Simulation summary

transition-state theory on HSE06-D3(BJ)//r2SCAN+rVV10 with a CCSD(T) cluster correction gives the reaction N-H* + BF3 → N-BF2* + HF (first ligand exchange) on NH2/NH-terminated β-Si3N4(0001) (6.0 and 6.0 nm⁻², respectively) (1.50 nm² cell) (remark: r2SCAN+rVV10 missed its lab check on barriers; a lower path may exist) a base-10 logarithm of the forward reaction rate (s⁻¹ per vacant site) for the gaseous reactant at 1 Torr and 300 °C of -2.7, a base-10 logarithm of the forward reaction rate (s⁻¹ per vacant site) for the gaseous reactant at 1 Torr and 400 °C of -2.1, a base-10 log of the elementary-step rate constant, in s⁻¹, from the adsorbed initial state at 100 °C of -10.4, a base-10 log of the elementary-step rate constant, in s⁻¹, from the adsorbed initial state at 200 °C of -5.5, a base-10 log of the elementary-step rate constant, in s⁻¹, from the adsorbed initial state at 300 °C of -2.4 and a base-10 log of the elementary-step rate constant, in s⁻¹, from the adsorbed initial state at 400 °C of -0.1.